Calculated properties

crystal, system, theory, shortest F–Cu interatomic distance [Å], net atomic charge of the F solute from Bader analysis [e], solute-induced expansion normal to the boundary (relative to the clean boundary) [Å]
F at the Σ7 (321)[-111] symmetric tilt grain boundary in fcc Cu, "substituting for Cu, 1.05 solute atoms per nm²", DFT (r2SCAN), 2.11, -0.77, -0.02